DFT results

compound	symmetry	case	functional	result
orthorhombic MgTi2N3	Fddd	-	DFT-r2SCAN	compression modulus 247 GPa
rhombohedral Ag2GaAl2	R-3m	-	DFT-r2SCAN	magnetic moment 0.00 μB per atom
rhombohedral LiMoO2	R-3m	temperature: 300	r2SCAN+U	Γ_4ph/Γ_total of heat-carrying phonons at 300 K (r2SCAN+U, BTE) 8.7 %; phonon mean free path at 50% cumulative lattice thermal conductivity at 300 K (BTE, r2SCAN+U) 7.3 nm
Ca2OBr2	P21/c	gap: G0W0	the Bethe-Salpeter equation (on r2SCAN's bands)	Bethe-Salpeter binding energy Eb of the first singlet exciton 0.791 eV; energy spacing from the lowest singlet exciton (S1) to the first nondark one 10 meV
trigonal AgRh2Ir3Sb4Se8	P-3	gap: HSE06, wavelength: 365, period: 100, width: 30, height: 150	Meep, on r2SCAN+rVV10	extinction ratio of the wire-grid polarizer at 365 nm 41.9 dB; TM transmittance of the wire grid at 365 nm 62 %
cubic Ca6Sn2NF	Fm-3m	-	derived from AMSET without the carriers' screening of phonons (r2SCAN's bands fitted to HSE06's, with spin-orbit coupling), and from the phonons' Boltzmann equation (r2SCAN)	p-type zT_max at 600 K with κ_lat extrapolated from 300 K 0.4
wolframite-type GaTaO4	P2/c	-	DFT-r2SCAN	maximum directional lattice thermal conductivity at 300 K from the Boltzmann transport equation with r2SCAN 11.62 W m⁻¹ K⁻¹
rhombohedral Hf4CN3	R-3m	-	DFT-PBEsol	modulus of elasticity in shear 179 GPa; E-modulus 441 GPa